1. am-InGaZnO4, Ga atom (bonded to 5 O; 3.97 Å from the defect) at an O vacancy (charge +2; the missing O was bonded to 2 In and 1 Ga; nearest metals Ga at 2.4 Å, In at 2.5 Å, In at 2.5 Å, Ga at 3.0 Å and Zn at 3.1 Å): HSE06 on r2SCAN geometries (remark: such values missed their lab check; a learned potential made the glass) C_Q (e²qQ/h) of ⁷¹Ga -11.9 MHz